Calculated properties

Crystal, Symmetry, System, Theory, Remark, net μ_spin per cell [μB], Maximum spin magnetic moment on a single atom [μB]
ordered WS₀.₇₅Se₀.₇₅Te₀.₅, P3m1, "Cl on the Te site (site 1 of 2), sublattice concentration 1/6", vdW-DF-cx, doubtful, 0.004, 0.001
ordered SnS₀.₅Se₁.₅, P3m1, "Nb on the Sn site (next to 6 Se), sublattice concentration 1/8", r2SCAN, "doubtful: the moment doesn't fit the electron count, so bands are partly filled on this k-mesh", 0.867, 0.375